First-principles data

amorphous InGaZnO4 (cooled at 3 K/ps), Ga atom (bonded to 4 O; 3.63 Å from the defect) at interstitial H (charge -1; as H on metal; nearest metals Zn at 1.6 Å, In at 1.8 Å, In at 3.4 Å, In at 3.4 Å and Zn at 3.4 Å)
functional: DFT-r2SCAN
remark: not checked against measurements; a learned potential made the glass; usually not the lowest form at this charge; includes a lasting rearrangement of the glass; without the cell's charged background, about 0.2 eV higher per unit of positive charge; with the core hole its sign may differ
initial-state chemical shift of the Ga 1s binding energy from its mean in the defect-free film: -0.15 eV
change in the atom's initial-state Ga 1s binding energy on introducing the defect: -0.06 eV